When UCl4F (I4/m) is calculated with r2SCAN+rVV10 shifted to the HSE06 gap, the refractive index perpendicular to the c axis at 589 nm is 1.95 and the refractive index nc at 589 nm is 1.61.